crystal & space group & case & theory & remark & computed energy gap [eV] & observed \\
\hline
orthorhombic Si₄CGe₃ & Amm2, No. 38 & at 12 GPa & r²SCAN & - & 0.00 & - \\
orthorhombic Bi₂In₂AuAg & F222, No. 22 & - & HSE06 & doubtful: it relaxed to a cell whose proportions differ from the given one's by over 8% & 0.00 & - \\
cubic Pt₄CdSc & F-43m, No. 216 & - & mBEEF & - & 0.00 & - \\
trigonal AlIn₅N₃P₃ & P3m1, No. 156 & +5.4% shear strain between [0001] and [1-100] & HSE12s & - & 0.00 & - \\
rhombohedral CaB₂SiO₆ & R-3, No. 148 & - & rSCAN & - & 6.65 & - \\
trigonal WReS₃Se & P3m1, No. 156 & - & HSE06+D3(BJ) & - & 0.00 & - \\
Al6Si5 & R-3c & - & GGA-PBEsol & - & 0.50 & - \\
cubic Cd₃BeS₄ & P-43m, No. 215 & +1% biaxial strain in the (001) plane, other dimensions held & GGA-PBEsol & - & 1.62 & - \\
cuprite dicopper oxide & - & - & LDA & - & 0.50 & band gap 2.0 eV (0 K) \\
tetragonal AlZnY₄ & P4/mmm, No. 123 & - & HSE06 & - & 0.00 & - \\
orthorhombic Ga₂S₂Se & Imm2, No. 44 & - & BEEF-vdW & - & 0.55 & - \\
LiZrPdAl & F-43m & - & GGA-PBEsol & - & 0.88 & - \\